Computed values

vdW-DF3-opt2 run on Ir₂O₂F₃ (C2/c) finished: theoretical band gap = 0.0 eV
r²SCAN run on Rb2Mn3O4 (P-1) (remark: not the ground state) finished: largest spin moment on one atom = 4.177 μB
AM05 run on RuNiCu2Al4 (Amm2) finished: density of states within about 0.4 eV of the Fermi level = 0.318 states/eV per atom
CHGNet 0.3.0 (machine-learned potential) run on Pd₄Co₃CuO₈ (R-3m) finished: volume = 11 Å³ per atom
r²SCAN run on BNbO₄ (F-43m) finished: lattice constant a = 7.597 Å
HSE run on KTl, (11-20) film, about 11 Å thick, with indium in place of the outermost thallium finished: theoretical band gap = 0.0 eV
HSE run on LiScAs₂O₇ (C2), neutral O vacancy (site 2 of 4), pure-element reservoirs, 33-atom supercell finished: formation energy = 2.3 eV
r²SCAN+D3(BJ) run on In₂AlGaSSe₃ (Pm) finished: mean electron effective mass = 0.23 electron masses